Computed values

MgCo2Mn4O12 (No. 5) / r2SCAN+U+rVV10 (remark: elastically unstable) / elastic modulus c46: 0.1 GPa
Bi2ZnTiO6 (No. 99) / r2SCAN / average Bader volume per Bi atom: 18.8 Å3 / average Bader volume per Zn atom: 10.0 Å3 / average Bader volume per Ti atom: 7.5 Å3 / average Bader volume per O atom: 13.2 Å3
Ge(IO3)4 (No. 2) / r2SCAN+rVV10 / main component Vzz of the EFG tensor at Ge: -2.76 ×10²¹ V/m² / quadrupole asymmetry parameter for germanium: 0.14 / magnitude of the Ge quadrupole coupling constant: 13.1 MHz / highest Ge NQR frequency: 2.17 MHz
Sr2Ag6Zn (No. 164) / r2SCAN / real part of the dielectric function at 633 nm: -15 / optical dielectric constant (imaginary part, 633 nm): 11
Cu2PtSi (Immm) / r2SCAN / ρλ along the worst axis: 16.4 ×10⁻¹⁶ Ω m²
rock-salt YBi (No. 225) / r2SCAN+rVV10 / Y-4d N(EF) per eV per Y atom: 0.14 / Bi-6s N(EF) per eV per Bi atom: 0.00 / Bi-6p N(EF) per eV per Bi atom: 0.079
Cs2Cu2NpSe4 (No. 12) / r2SCAN+rVV10 / CBM effective mass: 7.60 m0
SrY2Ir2 (No. 139) / r2SCAN / average Bader volume per Sr atom: 20.8 Å3 / average Bader volume per Y atom: 17.1 Å3 / average Bader volume per Ir atom: 36.8 Å3
La17Al4Ge9N33 (No. 216) / r2SCAN / modulus of elasticity in shear: 57.7 GPa / elastic modulus: 152 GPa / Poisson ratio (ν): 0.31 / volumetric mass density: 6.20 g/cm3 / bulk modulus B: 136 GPa / universal elastic anisotropy (AU): 0.00
Ba2MgTaO6 (No. 225) / r2SCAN / DOS at EF with SOC: 0.49 per eV per atom
Ti4NbSiSb2 (No. 140) / r2SCAN / average Bader charge of Ti: 1.10 e / average Bader charge of Nb: 0.33 e / average Bader charge of Si: -1.64 e / average Bader charge of Sb: -1.55 e
HfNi4Ag (No. 216) / r2SCAN / abs. cross section per particle volume (small sphere in water, 400–700 nm): 17 μm²/μm³ / abs. cross section per particle volume (small sphere in water, 700–1350 nm): 3.7 μm²/μm³
CsCu2TcBr8 (No. 12) / r2SCAN+rVV10 / E_hull: 78 meV per atom / E_coh per atom: 3.02 eV atom⁻¹ / volumetric mass density: 4.57 g/cm3
Zr5MnRu4 (No. 123) / r2SCAN / Zr 4d electron count per atom (filled states): 3.0 / DOS-weighted average of E − EF over occupied Zr 4d states: -2.64 eV / Mn 3d electron count per atom (filled states): 5.7 / DOS-weighted average of E − EF over occupied Mn 3d states: -2.47 eV / Ru 4d electron count per atom (filled states): 7.4 / DOS-weighted average of E − EF over occupied Ru 4d states: -2.71 eV
KZnFeF6 (No. 74) / r2SCAN+U / hole effective mass along the a axis: 1.1 m0 / hole mass parallel to the c-axis: 1.9 m0 / hole effective mass along b: 3.9 m0
La2Zn4Al3Sn (No. 115) / r2SCAN / hyperbolic bandwidth: 0.00 eV / absorptive part ε2 of the interband dielectric function averaged from 800 to 2500 nm: 39
ZrNb5C5 (C2/m) / r2SCAN / formation energy from the elements: -0.71 eV atom⁻¹
EuBrCl2 (Pm) / r2SCAN+rVV10 / formation energy from the elements: -2.19 eV atom⁻¹
HfWZn4 (No. 216) / r2SCAN / bulk modulus B: 161 GPa
Au2SiTe3 (No. 9) / HSE06 / calculated direct band gap: 1.43 eV / calculated band gap in the presence of spin-orbit coupling: 1.31 eV / calculated direct band gap with SOC: 1.35 eV
Sr2Mg3Si4 (C2/m) / r2SCAN / formation energy from the elements: -0.39 eV atom⁻¹
Zr6FePt2 (No. 38) / r2SCAN / modulus of elasticity in shear: 34.3 GPa / elastic modulus: 94.8 GPa / Poisson ratio (ν): 0.38 / volumetric mass density: 9.33 g/cm3 / bulk modulus B: 134 GPa / universal elastic anisotropy (AU): 0.06
Pd8CuGe2 (No. 71) / r2SCAN / calculated E_gap: 0.00 eV
TaV2Te6 (No. 12) / r2SCAN+rVV10 / elastic modulus c11: 35.8 GPa / elastic modulus c12: 12.7 GPa / elastic modulus c13: 14.3 GPa / elastic modulus c22: 81.7 GPa / elastic modulus c23: 22.8 GPa / elastic modulus c33: 82.5 GPa